optB86b-vdW predicts that an antiparallel bilayer of H-WTe2 sliding from AbA BaB to AbA CbC stacking (sites lettered from the bottom, anions in capitals) (remark: not checked against measurements; sensitive to the choice of valence shells) has an interlayer binding energy E_b (AbA BaB stacking) of 26.06 meV/Å², an interlayer sliding barrier starting from the AbA BaB configuration of 49.63 meV per unit cell, a sliding barrier per area (initial stacking AbA BaB) of 4.607 meV/Å², an energy barrier for sliding out of the AbA CbC configuration of 2.09 meV per unit cell and a peak interlayer shear stress on sliding from AbA BaB stacking of 839 MPa.

r²SCAN+rVV10 predicts that the etch step (*Si)2(*SiF)SiF + CF3(g) → (*Si)2SiF(CF3) + *SiF• (CF3• breaking the Si-Si dimer bond) on F-Si(100) surface (2×1, 1 F on each dimer atom) (1.18 nm² cell) (remark: its k-points omit Γ, so the gap may be too wide) has a HOMO level of the slab before the etch step (E_vac = 0) of -6.77 eV and a lowest unoccupied orbital energy of the initial slab on the absolute vacuum scale of -5.34 eV.

ωB97M-V/SMD//B3LYP-D4 predicts that the fourth transition state in the aqueous cleavage of the Si-N bond of Si(NH2)2(OH)-NHSiH3 (a cluster model of silicon nitride) by water (2 further explicit waters, in pure water, associative path; at this point: Si-N breaks) has a Si-N Wiberg bond order (bond to the leaving group) of 0.20, a charge of the central Si in Knizia's intrinsic atomic orbital scheme of 1.78 e and an IAO atomic charge on the departing N atom of -0.97 e.

harmonic transition-state theory on RPBE//rev-vdW-DF2 predicts that the reaction Ir(cod)(Cp)* + O* → Ir(Cp)* + cyclo[CH(O)CH2CH2CHCHCH2CH2CH]* on Ir(211) (cod: 1,5-cyclooctadiene) (remark: an adsorbate's ring lies on the surface, and has nearly left its metal; the saddle is only one stage's, and another may be higher; the barrier may be far too high, as the path may not begin at the reactant's lowest pose; DFT didn't follow the whole path) has a common logarithm of the rate constant of the forward reaction in s⁻¹ per site, at 200 °C and unit coverages of -26.1, a common logarithm of the rate constant of the forward reaction in s⁻¹ per site, at 300 °C and unit coverages of -19.4 and a common logarithm of the rate constant of the forward reaction in s⁻¹ per site, at 400 °C and unit coverages of -14.7.

r²SCAN+rVV10//rev-vdW-DF2 predicts that the decomposition of adsorbed SiH3CH3 to adsorbed SiH2CH3 and adsorbed H on silicon-terminated C54 TiSi2(111) with 10.3 preadsorbed chlorine atoms per square nanometer (1.36 nm² cell) (remark: the same calculation in rev-vdW-DF2 missed its lab check on clean surfaces' barriers; the layer has a lower arrangement that the search missed; the barrier may be too high, as the path starts above the reactants' lowest state; the surface itself rearranges; counts from the reactant's rearranged layer; the top may be too high, as its layer is in a higher form than the reactant's; may include a further rebuilding of the surface) has an E_TS − E(gas-phase reactant) of 1.36 eV.

r²SCAN+rVV10 on rev-vdW-DF2 geometries gives an ordered monolayer of the sulfonic acid C12H26O3S (R-SO3H → RSO3* + H*, R = dodecyl, H* on a surface anion) on clean MgO(100) surface (4.55 molecules per nm², 2 per cell) (remark: this kind of calculation missed its lab check; such changes were mostly too negative) a work function shift ΔΦ on coating (vacuum-level step, excluding band bending) of 1.43 eV.

ωB97X-D3(BJ) gives the product complex of the gas-phase abstraction Ru(Me-amd)2(CO)2 + OH → Ru(CH3NC(CH2)NCH3)(Me-amd)(CO)2 + H2O (doublet; Me-amd: N,N'-dimethylacetamidinate) an entropy with respect to the infinitely separated reactants (298 K, 1 bar) of -134.3 J/(mol K), a Hirshfeld fragment charge (first reactant) of 0.17 e and a fragment spin population of reactant 1 of 1.00.

HSE06 predicts that substitutional Zn on the Zr site (Zn_Zr) in monoclinic ZrO2 (charge -1, spin 1/2, about C1 symmetry, nucleus: Zn with 3 O at 2.00 to 2.05 Å, part of the defect, 2.6 Å from the atom with the most spin) (remark: this charge is never the stable one; the isotropic part lacks core polarization) has a smallest-magnitude principal value of the ⁶⁷Zn hyperfine tensor of -10.5 MHz, a zinc-67 hyperfine interaction along the principal axis of intermediate coupling strength of -12.7 MHz and a largest-magnitude principal value of the ⁶⁷Zn hyperfine tensor of -14.2 MHz.

r²SCAN+rVV10 gives a wurtzite Al0.67Sc0.33N(0001) film sandwiched between Ti-terminated TiN(111) electrodes under short-circuit conditions (8 cation planes thick, ordered alloy with zigzag chains of the rarer cation, rock-salt TiN strained to fit the film, abrupt single-domain model, with W in place of the metal of the electrode's first plane at its top interface, polarized toward the top interface) (remark: not checked against measurements) a mean out-of-plane polar cation–anion off-centring in the bulk material of 0.50 Å.

rev-vdW-DF2 gives the surface reaction CCO* → C2* + O* over η2-CuAl(001) (Al/Cu termination, b < c < a setting) (remark: not checked against measurements) a ΔE_rxn (species adsorbed separately) of -0.35 eV.

PBEsol gives an individual Mn atom on the (0001) surface of Zn (remark: the same calculation in r2SCAN+rVV10 missed its lab check on barriers; functionals disagree on its spin) an activation energy for adatom hopping along the easiest direction of 0.068 eV and an activation barrier for atomic exchange between the adatom and the surface layer of 0.538 eV.

DD-PBE0 on HSE06 geometries predicts that the complex formed by substitutional F on the O site and substitutional Zr on the Al site (F_O–Zr_Al) in alpha-Al2O3 (charge +1, spin 1/2, about C1 symmetry, nucleus: Zr with 5 O at 1.99 to 2.16 Å and 1 F at 2.12 Å, part of the defect and with the most spin) (remark: hardly checked against measurements for such a metal; much of the isotropic part may be the PAW potential's error; the isotropic part is numerically unsure by about 3 MHz; the orbital term is left out, and may be large; the isotropic part lacks core polarization) has an isotropic ⁹¹Zr HFCC of 161 MHz.

PBEsol gives the band of the torsion of OH bonded to Hf (mixed with the Hf-O stretch of OH bonded to Hf; 3 modes per cell) on OH-covered monoclinic HfO2(-111) (2.3 terminal OH nm⁻², 2.3 bridging OH nm⁻²) (1.3 nm² cell) (remark: such values missed their lab check in r2SCAN+rVV10) a mean harmonic wavenumber weighted by IR intensity of 544 cm⁻¹.

r²SCAN molecular dynamics predicts that the recoil ejection of Si from the surface of oxygen-modified β-Si3N4(10-10) (formerly bare, 2 N substituted by 3 O, 3.0 per nm²) (kick along the outward normal to the Si atom, which has 1 Si-N and 3 Si-O bonds to the surface and lies 1.04 Å below the highest atom, 1.32 nm² cell at 0 K, one trajectory after a recoil of 22.08 eV) has a potential energy gain after 42.68 fs of 15.71 eV, a potential energy gain after 54.22 fs of 16.25 eV, a potential energy gain after 67.65 fs of 16.32 eV and a potential energy gain after 82.33 fs of 16.39 eV.

r²SCAN predicts that Al-substituting Ni at the [001] symmetric tilt Σ5 (310) grain boundary in CsCl-type IrAl (one solute atom per 0.85 nm²) (remark: not checked against measurements) has a Rice-Wang strengthening energy per solute atom (positive = strengthening, negative = embrittling), solute in its most stable site on either fracture surface of 0.97 eV, a Δ(2γ_int), solute at its most stable site on either fracture surface of 0.18 J/m^2 and a surface binding energy of the solute with respect to a substitutional site in bulk IrAl, most stable site on either fracture surface, negative for binding of 0.69 eV.

rev-vdW-DF2 gives an ordered monolayer of the phosphonic acid C11H26NO3P (R-PO(OH)2 → RPO3H* + ½ H2, R = 11-aminoundecyl) on clean Al(111) (3.63 molecules per nm², 1 per cell) (remark: not checked against measurements; a thicker slab binds a little more weakly) a ΔE_rxn per molecule (vs uncoated surface + gas, negative if favourable) of -3.44 eV and a monolayer formation energy per unit area from the uncoated surface and the gas (negative if favourable) of -12.5 eV/nm².

PBEsol on rescaled r²SCAN geometries gives a freestanding [0001]-oriented nanowire, 0.43 nm in diameter, of tungsten carbide WC (P-6m2, No. 187) (4 atoms per repeat, as W2C2, 300 K, current along the wire) (remark: not checked against measurements; partly reconstructed from the ideal cut; a lower magnetic state may have been missed; another spin state competes) a ballistic conductance G_b of 3.52 G₀, a G_ballistic/A of 1.87 ×10¹⁵ S/m², a (G_bal/A)/(G_bal/A)_bulk of 7.63, a CRTA conductivity divided by the bulk value at identical τ of 7.93 and a ratio of majority-spin to total ballistic conductance of 55 %.

HSE06 ΔSCF on r²SCAN geometries predicts that a hydroxyl's O at interstitial H (charge -1; with two electrons trapped on metals) in low-density amorphous structure of InGaZnO4 at 5.24 grams per cubic centimetre (remark: a learned potential made the glass; some sites may ionize in a larger cell; some sites aren't minima in HSE06; most sites include a lasting rearrangement of the glass; most sites are probably less stable than at charge +1) has an intersite spread in the chemical shift of the O 1s photoelectron binding energy (1σ, 34 sites) of 0.43 eV.

r²SCAN+rVV10//rev-vdW-DF2 gives the reaction Ir(cyclo[CCH2CH2CHCHCH2CH2CH])(EtCp)* → Ir(EtCp)* + cyclo[CCH2CH2CHCHCH2CH2CH]* on Si-terminated IrSi(011) (axes b < a < c) (remark: the same calculation in rev-vdW-DF2 missed its lab check; the barrier may be far too high, as the path may not begin at the reactant's lowest pose) a transition-state energy relative to the adsorbed reactant of 1.50 eV.

PBEsol (partly with r²SCAN force constants) + T-matrix and Boltzmann transport predicts that substitutional Zn (Zn_C) in cubic diamond (C) (neutral, 2 unpaired electrons) (remark: the same calculation in r2SCAN missed its lab check; leaves out scattering by the defect's spin or reorientation; rough, as its spin state depends on the k-points) has a lattice contribution to the thermal conductivity at room temperature with 1 × 10¹⁷ defects per cm³ of 2210 W/mK, a 300 K lattice thermal conductivity at a defect density of 1E18 cm-3 of 1880 W/mK, a κ_lat(300 K) at a defect concentration of 1×10¹⁹ cm⁻³ of 1080 W/mK and a lattice thermal conductivity at room temperature for a defect concentration of 1 × 10²⁰ cm⁻³ of 286 W/mK.

harmonic transition-state theory on RPBE//rev-vdW-DF2 predicts that the reaction AlI3* → AlI2* + I* on Al/Ni-terminated NiAl(110) precovered with 3.0 Me-amd per nm² (1.64 nm² cell, Me-amd: N,N'-dimethylacetamidinate) (remark: a pose with a barely broken bond is lower; an adsorbed state may be short-lived; it may split as it lands; no saddle, as the path falls straight to the products; may be too fast, as any rise to the separated fragments isn't counted; the reactant is unbound in this method, so this means little) has a log10(k_f/s⁻¹) at 200 °C of -20.5, a log10(k_f/s⁻¹) at 300 °C of -14.9 and a log10(k_f/s⁻¹) at 400 °C of -11.0.

r²SCAN gives interstitial N paired with Cl substituting for Mo in Mo (Im-3m, No. 229) (108-site supercell) (remark: not checked against measurements; the interaction reaches far, so further shells and periodic images may matter) a binding energy of the lowest-energy configuration found (positive = attractive) of 1.306 eV.

PBE0-D3(BJ)//ωB97X-D3(BJ) gives gaseous SeMe(OtBu) (name: (tert-butoxo)(methyl)selenium) (remark: not checked against measurements) a vertical ionisation energy (VIE) of 8.09 eV, an adiabatic IP of 7.58 eV, an EA (adiabatic) of 0.44 eV and an anion VDE of 2.02 eV.

PBE0-D3(BJ)//ωB97X-D3(BJ) predicts that the gas-phase dissociative electron attachment e⁻ + HfH(NMe2)2 → HfH(NMe2)⁻ + NMe2 (remark: not checked against measurements) has a minimum energy thermochemically required for the reaction at 0 K of 3.77 eV.